Calculated properties

1. hexagonal dysprosium manganese carbide Dy12Mn5C15 (P-62m): r²SCAN bare plasma frequency ωpl 1.50 eV, RMS Fermi velocity 1.98 ×10⁵ m/s, figure of merit ρ0λ 47.4 ×10⁻¹⁶ Ω m², lowest Drude plasma frequency 1.30 eV, highest plasma frequency ωp in any direction 1.85 eV, ρ0λ along the best axis 29.6 ×10⁻¹⁶ Ω m²
2. cubic iron iridium silicide Fe2IrSi (F-43m): r²SCAN bare plasma frequency ωpl 5.06 eV, RMS Fermi velocity 5.45 ×10⁵ m/s, figure of merit ρ0λ 13.0 ×10⁻¹⁶ Ω m², charge-current spin polarization Pj 86 %
3. Y2Zn3Sn3 (Pmmm): r²SCAN bare plasma frequency ωpl 5.33 eV, RMS Fermi velocity 8.01 ×10⁵ m/s, figure of merit ρ0λ 15.0 ×10⁻¹⁶ Ω m², lowest Drude plasma frequency 5.15 eV, highest plasma frequency ωp in any direction 5.64 eV, ρ0λ along the best axis 13.4 ×10⁻¹⁶ Ω m²
4. hexagonal LiAu3Sn4 intermetallic (P6_3mc): r²SCAN bare plasma frequency ωpl 4.64 eV, RMS Fermi velocity 8.50 ×10⁵ m/s, figure of merit ρ0λ 20.0 ×10⁻¹⁶ Ω m², lowest Drude plasma frequency 3.58 eV, highest plasma frequency ωp in any direction 5.09 eV, ρ0λ along the best axis 16.5 ×10⁻¹⁶ Ω m²
5. orthorhombic Ba4GaSn3 intermetallic (Pmm2): r²SCAN bare plasma frequency ωpl 1.75 eV, RMS Fermi velocity 3.44 ×10⁵ m/s, figure of merit ρ0λ 66.6 ×10⁻¹⁶ Ω m², lowest Drude plasma frequency 0.36 eV, highest plasma frequency ωp in any direction 2.14 eV, ρ0λ along the best axis 45.2 ×10⁻¹⁶ Ω m²
6. tetragonal Sc5ZrRh4 intermetallic (P4/mmm): r²SCAN bare plasma frequency ωpl 3.51 eV, RMS Fermi velocity 4.11 ×10⁵ m/s, figure of merit ρ0λ 18.1 ×10⁻¹⁶ Ω m², lowest Drude plasma frequency 2.55 eV, highest plasma frequency ωp in any direction 3.90 eV, ρ0λ along the best axis 15.3 ×10⁻¹⁶ Ω m²
7. Ce2ZrTiN5 (Cmc21): r²SCAN bare plasma frequency ωpl 0.81 eV, RMS Fermi velocity 0.84 ×10⁵ m/s, figure of merit ρ0λ 66.4 ×10⁻¹⁶ Ω m², lowest Drude plasma frequency 0.10 eV, highest plasma frequency ωp in any direction 1.38 eV, ρ0λ along the best axis 23.0 ×10⁻¹⁶ Ω m²
8. triclinic Ca8Ni2Ag intermetallic (P-1): r²SCAN bare plasma frequency ωpl 2.77 eV, RMS Fermi velocity 3.50 ×10⁵ m/s, figure of merit ρ0λ 24.1 ×10⁻¹⁶ Ω m², lowest Drude plasma frequency 2.55 eV, highest plasma frequency ωp in any direction 3.06 eV, ρ0λ along the best axis 20.7 ×10⁻¹⁶ Ω m²